First-principles data

At the DFT-PBEsol level, substitutional Al on the Zr site at a prismatic ⟨a⟩ edge dislocation in Zr (#194) (b = 1/3⟨11-20⟩, ξ ∥ [0001], gliding on (1-100), periodic images of the defect 10.2 Å apart along the line) shows a distance between Al and its closest neighboring atom in the bulk of 3.08 Å and a Löwdin charge of Al in the bulk of -0.56 e.